Computed values

Calculations on one He atom in amorphous-phase GeSe (at one cell's lowest site, centred 3.37 Å from the nearest atom of the undisturbed glass, closest contact He to Se 3.42 Å) with r2SCAN on r2SCAN+rVV10 geometries (remark: not checked against measurements; a learned potential made the glass) yield an incorporation energy relative to the isolated gas species (negative if bound) of 0.02 eV.